formula & symmetry & functional & result \\
\hline
orthorhombic OsB2 & Pmmn & SCAN & ΔE$_f$ -0.18 eV/atom \\
HfGeO4 & I41/a & HSE06 & orientation-averaged shear modulus G 105 GPa; E (polycrystalline average) 274 GPa; aggregate Poisson's ratio 0.308; stiffness matrix element C11 445 GPa; stiffness matrix element C12 183 GPa; stiffness matrix element C13 143 GPa \\